Th3RuPt2Al3 in No. 189 / DFT-r2SCAN / magnetic moment 0.00 μB/atom
SbSCl7 in No. 42 / r²SCAN+D4 / magnetic moment 0.00 μB/atom
calcium zinc oxysulfide (CaZnOS) in No. 156 / DFT-r2SCAN / magnetic moment 0.00 μB/atom
KAuSe in Cmcm / r²SCAN+rVV10 / magnetic moment 0.00 μB/atom
Tl3OsO5 in No. 51 / DFT-r2SCAN / magnetic moment 0.00 μB/atom
SOCl3 in No. 1 / r²SCAN+D4 / magnetic moment 0.00 μB/atom
Ca3As2 in P-3m1 / r²SCAN+rVV10 / magnetic moment 0.00 μB/atom
CeFeO3 in No. 62 / DFT-r2SCAN / magnetic moment 0.00 μB/atom
NdPd2Ag5 in I4/mmm / DFT-r2SCAN (remark: 4f moments left out) / magnetic moment 0.00 μB/atom
BiNBr3 in No. 22 / DFT-r2SCAN / magnetic moment 0.00 μB/atom
MgSn2F6 in No. 5 / r²SCAN+rVV10 / magnetic moment 0.00 μB/atom
monoclinic sodium nickel dioxide / r²SCAN+U+rVV10 / magnetic moment 0.00 μB/atom
Zr3Mn2 in No. 139 / DFT-r2SCAN / magnetic moment 0.00 μB/atom
VMnGe in No. 59 / DFT-r2SCAN (remark: the magnetic order is undecided) / magnetic moment 0.48 μB/atom
Sc5Sn3 in No. 55 / DFT-r2SCAN (remark: the magnetic order is undecided) / magnetic moment 0.29 μB/atom
CaV2O5 in Cmcm / r²SCAN+U+rVV10 / magnetic moment 0.00 μB/atom
Cr4BeB4 in No. 71 / DFT-PBE / magnetic moment 0.00 μB/atom
Cu2HgSnTe4 in I-4 / DFT-r2SCAN / magnetic moment 0.00 μB/atom
NaNiMnO4 in No. 166 / DFT-r2SCAN / magnetic moment 0.00 μB/atom
Nb3MoCo8Al4 in No. 221 / DFT-r2SCAN / magnetic moment 0.56 μB/atom
BiAuSe2 in No. 164 / HSEsol / magnetic moment 0.00 μB/atom
thorium nitride iodide (ThNI) in No. 129 / optB88-vdW / magnetic moment 0.00 μB/atom
La3Y3FePb2 in No. 189 / DFT-PBEsol / magnetic moment 0.00 μB/atom
GdWO4Cl in No. 12 / r²SCAN+rVV10 / magnetic moment 0.00 μB/atom